Calculated properties

a Si dangling bond (backed by two C and one N) with P in place of the Si near the interface of nitrided SiO2 on 4H-SiC(11-20), 0.7 Å into the 4H-SiC from interface 2 by HISS (remark: one site in one model; one charge is only metastable; the same calculation in HSE06 missed its lab check) → thermodynamic charge-state transition energy (+2/+1) measured from the valence band top of 4H-SiC -0.17 eV, thermodynamic charge-state transition energy (0/-1) measured from the valence band top of 4H-SiC 4.44 eV, thermodynamic charge-state transition energy (0/-2) measured from the valence band top of 4H-SiC 4.29 eV, thermodynamic charge-state transition energy (-1/-2) measured from the valence band top of 4H-SiC 4.15 eV